DFT results

1. Sc2RuSn in No. 123: DFT-HSE06 calculated VBM–CBM gap 0.00 eV